DFT results

[LDA] monoclinic Hf₀.₂₅Zr₀.₇₅O₂, space group P21/c, with Ce substituted on 6.25% of the cation sublattice, stress-free, one quasi-random Zr23Hf7Ce2O64 cell: shortest edge of the pseudocubic cell = 5.106 Å, middle edge of the pseudocubic cell = 5.192 Å, longest edge of the pseudocubic cell = 5.257 Å
[r²SCAN] polar orthorhombic (Pca21) ZrO2 with Sc on 6.25% of the cation sites and compensating vacancies on 1.56% of the O sites, clamped to the polar phase's (001) plane at +2% biaxial strain, in its own lowest orientation, one quasi-random Zr30Sc2O63 cell (remark: not checked against measurements): shortest edge of the pseudocubic cell = 5.016 Å, middle edge of the pseudocubic cell = 5.172 Å, longest edge of the pseudocubic cell = 5.382 Å
[HSE] tetragonal polymorph of Hf₀.₅Zr₀.₅O₂ (P42/nmc) with 12.5% of its cation sites taken by Ga and 12.5% by Ta, stress-free, one quasi-random Hf12Zr12Ga4Ta4O64 cell (remark: not checked against measurements; the tetragonal cell is distorted, and is tetragonal only on average): shortest edge of the pseudocubic cell = 5.024 Å, middle edge of the pseudocubic cell = 5.032 Å, longest edge of the pseudocubic cell = 5.307 Å
[r2SCAN+rVV10] cerium-doped Hf₀.₅Zr₀.₅O₂ in the polar Pca2_1 phase, Ce on 6.25% of cation sites, clamped to the polar phase's (001) plane at -2% biaxial strain, in its own lowest orientation, one quasi-random Hf15Zr15Ce2O64 cell (remark: not checked against measurements): shortest edge of the pseudocubic cell = 4.965 Å, middle edge of the pseudocubic cell = 5.165 Å, longest edge of the pseudocubic cell = 5.291 Å